{"formula": "Pd6Ag5Sn(20-1) slab", "sg": "No. 10", "xc": "RPBE", "electron work function [eV]": 4.5}
{"formula": "Y3Pt2Zn3(170) slab", "sg": "No. 63", "xc": "r²SCAN", "electron work function [eV]": 3.3}
{"formula": "Sc3V2Si3(11-22) slab", "sg": "No. 193", "xc": "r²SCAN", "electron work function [eV]": 3.6}
{"formula": "Zr2Cu", "sg": "C2/m", "case": "(20-1) surface", "xc": "r²SCAN", "electron work function [eV]": 3.8}
{"formula": "YPt5As(001) slab", "sg": "No. 123", "xc": "r²SCAN", "electron work function [eV]": 5.2}
{"formula": "NbNiGe(013) slab", "sg": "No. 62", "case": "no spin", "xc": "r²SCAN", "electron work function [eV]": 4.4}
{"formula": "TaNb2O6(110) slab", "sg": "No. 136", "xc": "r²SCAN", "electron work function [eV]": 4.2}
{"formula": "BaPt5(11-21) slab", "sg": "No. 191", "xc": "r²SCAN", "electron work function [eV]": 4.2}
{"formula": "PtGe3(100) slab", "sg": "No. 64", "xc": "r²SCAN", "electron work function [eV]": 4.4}
{"formula": "Hg2Sb2O7", "sg": "Fd-3m", "case": "(211) surface", "xc": "PBEsol", "electron work function [eV]": 6.6}
{"formula": "orthorhombic Pd2Sn(210) slab", "xc": "r²SCAN", "electron work function [eV]": 4.7}
{"formula": "Pb5Bi4(112) slab", "sg": "No. 12", "xc": "r2SCAN+rVV10", "electron work function [eV]": 4.0}
{"formula": "Pd2Te(210) slab", "sg": "No. 62", "xc": "r²SCAN", "electron work function [eV]": 4.7}
{"formula": "ScPtCd(001) slab", "sg": "No. 63", "xc": "r²SCAN", "electron work function [eV]": 4.0}
{"formula": "ullmannite-type PdSbTe(100) slab", "xc": "RPBE", "electron work function [eV]": 4.5}
{"formula": "PaZr2(021) slab", "sg": "No. 63", "xc": "r2SCAN+rVV10", "electron work function [eV]": 3.7}
{"formula": "Y6GaS5(10-1) slab", "sg": "No. 12", "xc": "r2SCAN+rVV10", "electron work function [eV]": 2.8}
{"formula": "Sc8C5(11-1) slab", "sg": "No. 12", "xc": "r2SCAN+rVV10", "electron work function [eV]": 3.3}
{"formula": "Co24Pt5", "sg": "I-43m", "case": "(100) surface", "xc": "r²SCAN", "electron work function [eV]": 4.8}
{"formula": "Ru3Ir5(114) slab", "sg": "No. 119", "xc": "r²SCAN", "electron work function [eV]": 5.3}
{"formula": "Ti3ON(10-1) slab", "sg": "No. 12", "xc": "r²SCAN", "electron work function [eV]": 3.1}
{"formula": "TiNb2C2", "sg": "C2/c", "case": "(131) surface", "xc": "r²SCAN", "electron work function [eV]": 3.9}
{"formula": "Sr2Au3Ge5(021) slab", "sg": "No. 72", "xc": "r²SCAN", "electron work function [eV]": 3.9}
{"formula": "Zr2Zn(213) slab", "sg": "No. 139", "xc": "r²SCAN", "electron work function [eV]": 3.8}
{"formula": "C1b MnAuSn(310) slab", "xc": "r²SCAN", "electron work function [eV]": 4.4}
{"formula": "Y2MgCu2(210) slab", "sg": "No. 127", "xc": "r²SCAN", "electron work function [eV]": 3.3}
{"formula": "Dy2ThGa4(001) slab", "sg": "No. 71", "xc": "r²SCAN", "electron work function [eV]": 2.7}
{"formula": "EuMg2Ag(112) slab", "sg": "No. 63", "xc": "r²SCAN", "electron work function [eV]": 3.4}
{"formula": "Hf5O2(22-1) slab", "sg": "No. 15", "xc": "r²SCAN", "electron work function [eV]": 3.8}
{"formula": "Eu11Zn6Sb12(20-1) slab", "sg": "No. 12", "xc": "r2SCAN+rVV10", "electron work function [eV]": 3.7}
{"formula": "TbSnGe(131) slab", "sg": "No. 63", "xc": "r²SCAN", "electron work function [eV]": 4.0}
{"formula": "YPdCd2(130) slab", "sg": "No. 63", "xc": "r²SCAN", "electron work function [eV]": 3.9}